Simulation summary

tetragonal AuCu2SbS4 (I-42m), uniaxially strained by +2% along [001] by HSE → volume 21.0 Å³/atom